First-principles data

Task: estimate the PBEsol result for tetragonal AlBiHgTe₄ in I-4, no. 82 (constrained to the HgInAlTe₄ lattice).
Answer: mean NN distance 2.715 angstrom and mean bond length between the Bi site and its 4 nearest neighbours 3.015 angstrom